Calculated properties

Within DFT-PBEsol, Pd incorporated on the Cu sublattice in Co4CuZr (F-43m) (1-in-4 replacement) is found to have a density of electronic states g(E) within roughly 0.4 eV on either side of the Fermi level of 1.231 states/eV per atom, a spin polarization near the Fermi level of -59.44 %, a total magnetization of the cell of 18.39 μ_B and a largest single-site spin moment (m_max) of 1.275 μ_B.

FrGaP (Immm) was studied in DFT-PBEsol, where its density of electronic states g(E) within roughly 0.4 eV on either side of the Fermi level equals 0.224 states/eV per atom.

Within v2-sregTM, C4CaY (P4/nmm) is found to have a density of electronic states g(E) within roughly 0.4 eV on either side of the Fermi level of 0.188 states/eV per atom.

GeLaNZn2 (Cmcm) was studied in AM05, where its formation enthalpy equals -0.58 eV atom⁻¹.